Calculated properties

PET-MAD-S 1.6+D3(BJ) (machine-learned potential) run on LuGe2NbO8 (I-4) (remark: without LO-TO splitting) finished: ω_max(Γ) = 790 cm^-1
HISS+SOC run on CaGePt (P6_3/mmc) finished: density of states N(E) averaged over approximately EF ± 0.2 eV = 0.407 states/eV per atom
hybrid DFT (HSE06) run on AgMgZr (P6_3/mmc) finished: computed band gap = 0.00 eV
PBEsol+DMFT run on geikielite (magnesium metatitanate) finished: computed band gap = 4.88 eV [lab value: band gap 3.7 eV (298 K)]